First-principles data

r2SCAN gives CoPd5Pb2Bi2Se4 [P1] a rigidity modulus of 17 GPa and a modulus of elasticity in tension of 47 GPa. HSE06 predicts that (H$_{3}$O)LiSO$_{4}$ [Pna2$_{1}$, #33] has a calculated E$_{g}$ (direct) of 7.69 eV. r2SCAN+rVV10 predicts that WSb$_{2}$Se$_{5}$ [P1, #1] has a ΔH$_{f}$ of -0.37 eV per atom. r2SCAN predicts that Li$_{2}$Be$_{4}$SiP$_{2}$ [I4/mmm, #139] has a K$_{0}$ of 72 GPa. r2SCAN predicts that Co$_{3}$NiPt$_{5}$ [Cmcm, #63] has a calculated bandgap energy of 0.00 eV. r2SCAN gives cubic MoC a K$_{0}$ of 349 GPa. r2SCAN predicts that Ba3SrHf2Re2O12 [Pn-3m] has a ΔH$_{f}$ of -2.98 eV per atom. HSE06 predicts that BeF$_{2}$ [I$\bar{4}$2d, #122] has a calculated E$_{g}$ (direct) of 10.75 eV. r2SCAN predicts that MoBeB [P6$_{3}$/mmc, #194] has a rigidity modulus of 216 GPa and a modulus of elasticity in tension of 509 GPa. r2SCAN+U gives Gd2VO5 [P21/c] a net magnetization of 0.00 μ_B/atom. r2SCAN gives the (11-1) surface of AlWO4 [C2/m] a surface energy per unit area of 1.65 J m⁻². r2SCAN predicts that AuSn2SiAs3 [Pc] has a ΔH$_{f}$ of -0.05 eV per atom.